With a mean-field microkinetic model on RPBE//rev-vdW-DF2 (worse than guessing on published processes), we obtain for thermal ALD of RuSi on Ru/Si-terminated CsCl-type RuSi(110) from Ru(dmbd)(CO)3, then Si3H8 (doses: 10 Pa for 2 s then 100 Pa for 10 s, with 5 s purges, dmbd: 2,3-dimethylbutadiene) (remark: this model missed its lab check; growth from the precursor alone may be false; the model has no sink for the precursor's carbon, so any that stays limits growth; no growth of RuSi; that may be false, as this functional puts deposition too far uphill) a net growth per cycle (GPC) of Ru at 400 °C of 0.00 atoms/nm² and a net growth per cycle (GPC) of Si at 400 °C of 0.00 atoms/nm².

With a mean-field microkinetic model on RPBE//rev-vdW-DF2 (worse than guessing on published processes), we obtain for thermal ALD of Ru on Ru(0001) from RuOF4, then N2H4 (doses: 10 Pa for 2 s then 100 Pa for 10 s, with 5 s purges) (remark: this model missed its lab check; no growth of Ru, with solid RuO2 favoured; that may be false, as this functional puts deposition too far uphill) a net growth per cycle (GPC) of Ru at 100 °C of 0.00 atoms/nm².